Calculated properties

NaMnCu₂F₇ (C2/c, monoclinic) by DFT (r2SCAN) -> total magnetic moment per atom 0.00 Bohr magnetons per atom
LaCoAl₂ (Cmmm, orthorhombic), +2% (001) biaxial strain by DFT-PBE -> cell parameter a 4.355 Å, b 18.39 Å, length of lattice vector c 4.089 Å, calculated density 5.106 g/cm³, mean nearest-neighbour distance 2.665 Å, distance from aluminum to the closest atom in its first coordination shell 2.427 Å
TlBi (Pm3̄m, cubic), at 0.5 gigapascals by revPBE+D3(BJ) -> V/N 29.2 Å3/atom
Hf₂WSiO₈ (R3m, rhombohedral) by r²SCAN+rVV10 (remark: doubtful: it includes the strain energy of another functional's geometry) -> heat of formation -2.76 eV per atom